Q: What does r2SCAN give for N on O's site with added F near the interface of amorphous SiO2 on amorphous InGaZnO4 (model 2) (1.5 Å into the amorphous InGaZnO4 from interface 1) (remark: one site in one model; shallow levels aren't counted; includes a wider rearrangement of the stack)?
A: The stable charge state q at EF = EV (amorphous InGaZnO4) is 3 e and the thermodynamically stable charge state for EF at the a-InGaZnO4 CBM is 0.00 e.

Q: What does rev-vdW-DF2//r2SCAN+rVV10 give for the etch step *RuO + *F → RuOF(g) (the Ru is an adatom, and takes F from the terrace) on Ru(0001) with 8.9×10¹⁴ F/cm² on its terrace (1.01 nm² cell) (remark: not checked against measurements; a structure isn't fully relaxed; its electronic state is in doubt)?
A: The activation energy from the initial state is 0.03 eV and the barrier for the reverse step, starting from the adsorbed products is 1.17 eV.